When Nb2Pd9Cu in P4/mmm is calculated with r²SCAN, the absorption of a small sphere in water (400 to 700 nm) is 8.7 μm²/μm³ and the absorption of a small sphere in water (700 to 1350 nm) is 2.3 μm²/μm³.
When Sc3Zn4Ga4 in Immm is calculated with r²SCAN, the volume is 16.9 Å³ per atom.
When KBaIrH6 in F-43m is calculated with r²SCAN, the highest NQR line (H) is 0.063 MHz.
When Cu7P in Fm-3m is calculated with r²SCAN, the colour CIELAB (L*) is 87, the colour CIELAB (a*) is 1, the colour CIELAB (b*) is 5 and the colour CIELAB (C*) is 5.